## Al [Fm-3m, no. 225], Mn_Al–F_Al pair (with F off-center), 108-site supercell, pair separation 3.51 Å, lattice-site separation 4.88 Å, 2 common host neighbors, F coordinated by 3 Al
r²SCAN results
d_min(F-Al): 1.94 Å
displacement of F from the ideal lattice site: 1.48 Å

## AlMo3 [Pm-3n, no. 223], interstitial fluorine, energetically preferred site, F with 1 Al and 3 Mo neighbors
r²SCAN results
d_min(F-Al): 1.75 Å
d_min(F-Mo): 2.07 Å
F offset from the nearest ideal Al position: 1.41 Å

## NbAl3 [I4/mmm], F trapped at a vacancy of Nb, F next to 2 Al
r²SCAN results
d_min(F-Al): 1.93 Å
F offset from the closest perfect-lattice Nb position (a vacancy): 1.40 Å

## AlN2Ti [I41/amd, no. 141], interstitial fluorine, most stable site, F takes a site of N and pushes that atom out, F next to 2 Al and 3 Ti and 1 N, host N displaced off the lattice sites
r²SCAN results
d_min(F-Al): 1.91 Å
d_min(F-Ti): 2.21 Å
d_min(F-N): 2.29 Å
F offset from the closest perfect-lattice N position (a vacancy): 0.40 Å

## interstitial F at the Σ3 (111)[1-10] symmetric tilt grain boundary in CsCl-type RuAl, 6.49 solute atoms per nm²
r²SCAN results
minimum F–Al separation: 1.96 Å
minimum F–Ru separation: 2.39 Å
F solute Bader net charge: -0.95 e
GB expansion along the plane normal, referenced to the clean GB: 0.22 Å

## AlCo [Pm-3m, no. 221], F bound to the Al vacancy, 4 Al and 1 Co neighbouring F, after migration of one Co from its own sublattice to that of Al
r²SCAN results
remark: run without spin, though r2SCAN would give the crystal moments
d_min(F-Al): 2.01 Å
d_min(F-Co): 2.03 Å
F offset from the closest perfect-lattice Co position (a vacancy): 0.96 Å